Simulation summary

- rupture of the Ge–H bond of the Ge model cluster GeH(GeH3)F–H by HF(aq), plus 3 explicit H2O, etchant conc. 1 M, proceeding associatively: ωB97M-V/SMD//B3LYP-D4 (remark: this method missed its lab check; ωB97M-V's barriers for Ge and SiGe are far above those from measured etch rates) contribution of the gas-phase electronic energy to Δ‡G at T = 25 °C 107.4 kJ mol⁻¹, continuum solvation term of the activation Gibbs energy ΔG‡ at 25 °C -24.7 kJ mol⁻¹, vibrational zero-point term in the activation Gibbs energy at T = 25 °C -5.2 kJ mol⁻¹, thermal enthalpy term in the activation free energy at 25 °C 2.0 kJ mol⁻¹, entropy term (-TΔS) of the free energy barrier at 25 °C 47.1 kJ mol⁻¹